First-principles data

Within r2SCAN+rVV10, the Mössbauer signal from 121Sb nuclei in Ce₄Sb₃ (I4̄3d) is found to have a Sb Mössbauer shift δ (w.r.t. InSb) of 1.31 mm/s, a Sb quadrupole coupling constant of -2.72 mm/s, a principal EFG component V_zz at the Sb site of 6.19 ×10²¹ V/m² and a Sb quadrupolar asymmetry parameter η_Q of 0.00. The Mössbauer signal from 121Sb nuclei in YLa₂SbO₇ (Imma) was studied in r²SCAN, where its Sb Mössbauer shift δ (w.r.t. InSb) equals 7.98 mm/s, its Sb quadrupole coupling constant equals -4.79 mm/s, its principal EFG component V_zz at the Sb site equals 10.9 ×10²¹ V/m² and its Sb quadrupolar asymmetry parameter η_Q equals 0.33. The Mössbauer signal from 121Sb nuclei in FeMoSb (F4̄3m) was studied in r²SCAN, where its Sb Mössbauer shift δ (w.r.t. InSb) equals 3.07 mm/s and its Sb quadrupole coupling constant equals 0.00 mm/s. The Mössbauer signal from 121Sb nuclei in AlPd₂Zr₂Sb (I4̄2d) was studied in r²SCAN, where its Sb Mössbauer shift δ (w.r.t. InSb) equals 2.11 mm/s, its Sb quadrupole coupling constant equals -0.70 mm/s, its principal EFG component V_zz at the Sb site equals 1.60 ×10²¹ V/m² and its Sb quadrupolar asymmetry parameter η_Q equals 0.00. The Mössbauer signal from 121Sb nuclei in SbOF₃ (Immm) was studied in r2SCAN+rVV10, where its Sb Mössbauer shift δ (w.r.t. InSb) equals 9.63 mm/s, its Sb quadrupole coupling constant equals -14.70 mm/s, its principal EFG component V_zz at the Sb site equals 33.5 ×10²¹ V/m² and its Sb quadrupolar asymmetry parameter η_Q equals 0.15. The Mössbauer signal from 121Sb nuclei in SbICl₄ (P1) was studied in r2SCAN+rVV10, where its Sb Mössbauer shift δ (w.r.t. InSb) equals -5.37 mm/s, its Sb quadrupole coupling constant equals 11.55 mm/s, its principal EFG component V_zz at the Sb site equals -26.4 ×10²¹ V/m² and its Sb quadrupolar asymmetry parameter η_Q equals 0.13. Within r2SCAN+rVV10, the Mössbauer signal from 121Sb nuclei in Y₄GeSbSe₂ (P2/m) is found to have a Sb Mössbauer shift δ (w.r.t. InSb) of 1.62 mm/s, a Sb quadrupole coupling constant of -1.00 mm/s, a principal EFG component V_zz at the Sb site of 2.27 ×10²¹ V/m² and a Sb quadrupolar asymmetry parameter η_Q of 0.59. The Mössbauer signal from 121Sb nuclei in SnLa₄Sb (C2/c) was studied in r²SCAN, where its Sb Mössbauer shift δ (w.r.t. InSb) equals 1.22 mm/s, its Sb quadrupole coupling constant equals -3.85 mm/s, its principal EFG component V_zz at the Sb site equals 8.77 ×10²¹ V/m² and its Sb quadrupolar asymmetry parameter η_Q equals 0.30.